compound	space group	functional	result
Mg2MnSe3	Imm2	r²SCAN+rVV10	average on-site harmonic force constant for magnesium 99 N/m; average on-site harmonic force constant for manganese 104 N/m; average on-site harmonic force constant for selenium 115 N/m
Tc5Si3	I4/mcm	r2SCAN	average on-site harmonic force constant for technetium 194 N/m; average on-site harmonic force constant for silicon 199 N/m
Ca2GeO4	Pnma	r2SCAN	average on-site harmonic force constant for calcium 141 N/m; average on-site harmonic force constant for germanium 584 N/m; average on-site harmonic force constant for oxygen 216 N/m
ZnMnAlS4	Imma	r2SCAN	average on-site harmonic force constant for zinc 99 N/m; average on-site harmonic force constant for manganese 145 N/m; average on-site harmonic force constant for aluminum 129 N/m; average on-site harmonic force constant for sulfur 133 N/m
Sc2Ni	Fd-3m	r2SCAN	average on-site harmonic force constant for scandium 103 N/m; average on-site harmonic force constant for nickel 61 N/m
Pr2TiO5	Pnma	r2SCAN	average on-site harmonic force constant for praseodymium 208 N/m; average on-site harmonic force constant for titanium 456 N/m; average on-site harmonic force constant for oxygen 181 N/m
AgCr3O8	C2/m	r²SCAN+U	average on-site harmonic force constant for silver 70 N/m; average on-site harmonic force constant for chromium 724 N/m; average on-site harmonic force constant for oxygen 261 N/m
AuCr2Se4	Fd-3m	r2SCAN	average on-site harmonic force constant for gold 73 N/m; average on-site harmonic force constant for chromium 143 N/m; average on-site harmonic force constant for selenium 127 N/m
MnInO3	P63cm	r²SCAN+U	average on-site harmonic force constant for manganese 287 N/m; average on-site harmonic force constant for indium 233 N/m; average on-site harmonic force constant for oxygen 197 N/m
half-Heusler TiIrAs	-	r2SCAN	average on-site harmonic force constant for titanium 206 N/m; average on-site harmonic force constant for iridium 232 N/m; average on-site harmonic force constant for arsenic 179 N/m
Ba3Fe2O6	I4/mmm	r²SCAN+U	average on-site harmonic force constant for barium 118 N/m; average on-site harmonic force constant for iron 242 N/m; average on-site harmonic force constant for oxygen 127 N/m
CuAl2Cl8 (copper(II) chloroaluminate)	P21/c	r²SCAN+rVV10	average on-site harmonic force constant for copper 117 N/m; average on-site harmonic force constant for aluminum 262 N/m; average on-site harmonic force constant for chlorine 102 N/m